First-principles data

r2SCAN gives the (11-20) surface of Ti4GaSn [P-6m2] (4.6 Å film) a WF of 4.27 eV.

r2SCAN predicts that a (110) slab of ScRu2Bi (ca. 9 Å thick, outermost ruthenium exchanged for osmium) has a WF of 4.10 eV.